[PBEsol] Sc3BiO7 (scandium bismuth oxide) (Cmcm), using the Y3BiO7 cell parameters: average electron effective mass = 0.62 mₑ